First-principles data

Within r2SCAN, WNi3 in Pm-3n is found to have an average DOS within approximately ±0.2 eV of the Fermi level of 0.250 states/eV per atom, a G$_{VRH}$ of 60.50 GPa, a polycrystalline Young's modulus (Hill) of 168.7 GPa, an elastic modulus C$_{11}$ of 490.3 GPa, an elastic modulus C$_{12}$ of 154.5 GPa and an elastic modulus C$_{44}$ of 25.48 GPa.
RuPtGaAl in F$\bar{4}$3m, #216 was studied in r2SCAN, where its resistivity ρ at 300 K equals 9.6 μΩ-cm.
Sn2SiC in P3m1 was studied in HSE06, where its atomic volume equals 21.2 Å³/atom.
Within HSE06, Al$_{5}$PAs$_{2}$Sb$_{2}$ in Imm2, #44 is found to have a calculated band-gap energy of 1.63 eV.